rev-vdW-DF2 run on Al-terminated NiAl(100) surface with one Al atom at 2.9 Å depth replaced by Sn (remark: this method missed its lab check on pure metals) finished: energy of segregation from the corresponding site 5.7 Å deep to this site (negative if favorable) = -0.10 eV
DFT (r2SCAN) run on Ti in P63/mmc, Mn on Ti's site at the top of the slip by 1/3[-12-10] on (10-10) (remark: not checked against measurements; this method probably overstates the magnetism) finished: segregation energy at the site closest to the fault plane (negative = bound) = -0.077 eV, segregation energy at the lowest-energy site near the fault (negative = bound) = -0.085 eV